Calculations on a (0 1 0)-oriented surface of ScMoB2 (space group Amm2) (thickness t = 4.9 Å) with HSE06 (remark: doubtful: it includes the strain energy of another functional's geometry) yield a surface formation energy of 3.42 J m-2.
Calculations on a (1 0 0)-oriented surface of LaRu2GeP (space group I4mm) (thickness t = 8.3 Å) with r²SCAN+SOC yield a surface formation energy of 1.75 J m-2.
Calculations on the (100) surface of Ga3NP2 (space group I-4m2) (7.3 Å film) with PBEsol yield a surface formation energy of 0.82 J m-2.
With r2SCAN, we obtain for the (010) surface of Y2NiP (space group Amm2) (11.6 Å film) a surface formation energy of 1.57 J m-2.
Calculations on a (1 1 0)-oriented surface of Rb4KF5 (space group I4/m) (thickness t = 12.4 Å) with PBEsol yield a surface formation energy of 0.27 J m-2.
With r²SCAN+rVV10, we obtain for a (0 0 1)-oriented surface of Na4TlI5 (space group Immm) (thickness t = 11.5 Å) a surface formation energy of 0.33 J m-2.
With BLYP, we obtain for a (1 1 0)-oriented surface of Mg3BN3 (space group P4/mmm) (thickness t = 6.5 Å) (remark: doubtful: it includes the strain energy of another functional's geometry) a surface formation energy of 0.47 J m-2.
Calculations on a (1 0 0)-oriented surface of TiNbMoCo (space group Imm2) (thickness t = 6.4 Å) with PBEsol yield a surface formation energy of 2.82 J m-2.
With r²SCAN+SOC, we obtain for the (11-20) surface of CaLaAsSe (space group R3m) (6.4 Å film) (remark: doubtful: it includes the strain energy of another functional's geometry) a surface formation energy of 1.11 J m-2.
Calculations on a (1 0 0)-oriented surface of V-phase Sc2AlSi2 (thickness t = 13.1 Å) with BLYP (remark: doubtful: it includes the strain energy of another functional's geometry) yield a surface formation energy of 1.06 J m-2.
With PET-MAD-S 1.6 (machine-learned potential), we obtain for a (0 1 0)-oriented surface of MgHg2S3 (space group Imm2) (thickness t = 6.1 Å) a surface formation energy of 0.31 J m-2.
With AM05, we obtain for the (101) surface of Nb4VMn5 (space group P4/mmm) (8.8 Å film) (remark: doubtful: it includes the strain energy of another functional's geometry) a surface formation energy of 3.61 J m-2.
Calculations on a (1 1 0)-oriented surface of VAgAl2 (space group P4/mmm) (thickness t = 7.8 Å) with HSE06 (remark: doubtful: it includes the strain energy of another functional's geometry) yield a surface formation energy of 1.57 J m-2.
Calculations on a (1 0 0)-oriented surface of Ba3Al4 (space group Immm) (thickness t = 11.4 Å) with LDA (remark: doubtful: it includes the strain energy of another functional's geometry) yield a surface formation energy of 0.85 J m-2.
Calculations on a (1 1 0)-oriented surface of V2WRh (space group P4/mmm) (thickness t = 4.3 Å) with PBEsol yield a surface formation energy of 2.72 J m-2.
Calculations on a (1 1 0)-oriented surface of MgYAu2 (space group P4/mmm) (thickness t = 7.2 Å) with HSE06 (remark: doubtful: it includes the strain energy of another functional's geometry) yield a surface formation energy of 0.88 J m-2.
Calculations on a (0 0 1)-oriented surface of Sr2Pb (space group Pnma) (thickness t = 5.0 Å) with r2SCAN yield a surface formation energy of 0.46 J m-2.
With BEEF-vdW, we obtain for a (1 1 0)-oriented surface of Ta2Nb2CrN5 (space group I4mm) (thickness t = 6.5 Å) (remark: not the ground state; doubtful: it includes the strain energy of another functional's geometry) a surface formation energy of 1.35 J m-2.
Calculations on a (0 0 1)-oriented surface of Ti6Co5Cu (space group Immm) (thickness t = 12.5 Å) with PBEsol yield a surface formation energy of 2.00 J m-2.
With r2SCAN, we obtain for a (1 0 0)-oriented surface of orthorhombic CaNbO3 (thickness t = 5.6 Å) a surface formation energy of 1.34 J m-2.
With r2SCAN, we obtain for the (110) surface of VWMoRu (space group F-43m) (8.7 Å film) a surface formation energy of 2.92 J m-2.
Calculations on a (1 0 0)-oriented surface of YSc2Sb3 (space group I4/mmm) (thickness t = 4.2 Å) with HSE06 (remark: doubtful: it includes the strain energy of another functional's geometry) yield a surface formation energy of 0.89 J m-2.
Calculations on the (11-20) surface of CsNaHgF6 (space group P312) (11.8 Å film) with r2SCAN (remark: doubtful: it includes the strain energy of another functional's geometry) yield a surface formation energy of 0.26 J m-2.
With PET-OMat-S (machine-learned potential), we obtain for a (1 0 0)-oriented surface of MnGaAl2 (space group I4/mmm) (thickness t = 3.7 Å) a surface formation energy of 1.21 J m-2.
With mBEEF, we obtain for the (10-10) surface of Hf3RhPd2Al3 (space group P-62m) (18.6 Å film) (remark: doubtful: it includes the strain energy of another functional's geometry) a surface formation energy of 2.01 J m-2.
With MACE-MPA-0 (machine-learned potential), we obtain for a (1 1 0)-oriented surface of WVO4 (space group I4_1md) (thickness t = 7.1 Å) a surface formation energy of 1.19 J m-2.
Calculations on a (10-10)-oriented surface of Sc4AgIn2Ga (space group R-3m) (thickness t = 7.0 Å) with PBEsol yield a surface formation energy of 1.34 J m-2.
Calculations on the (100) surface of Mg7In2Ga2 (space group C2/m) (3.4 Å film) with HSE06 (remark: doubtful: it includes the strain energy of another functional's geometry) yield a surface formation energy of 0.79 J m-2.
Calculations on the (010) surface of Ti3CN2 (space group Cmcm) (12.7 Å film) with r2SCAN yield a surface formation energy of 1.66 J m-2.
Calculations on the (010) surface of Sc6SiSe3S2 (space group C2/m) (5.6 Å film) with HSE06 (remark: doubtful: it includes the strain energy of another functional's geometry) yield a surface formation energy of 0.97 J m-2.
With PET-OMat-S (machine-learned potential), we obtain for a (0 1 0)-oriented surface of Ti3Ir (space group Immm) (thickness t = 6.6 Å) a surface formation energy of 1.98 J m-2.
With PBEsol, we obtain for a (0 1 0)-oriented surface of AuAgBiSe3 (space group P2_1/m) (thickness t = 6.1 Å) a surface formation energy of 0.33 J m-2.